Computed values

With hybrid DFT (HSE06), we obtain for the alpha-CdP2 (100) surface (Cd termination above P, from the bulk band edges) an electron affinity (EA) of 2.90 eV.

Calculations on the (001) surface of HfS2 [P21/m] (ending in S over Hf, from the bulk band edges) with DFT (r2SCAN) yield an IP of 6.90 eV.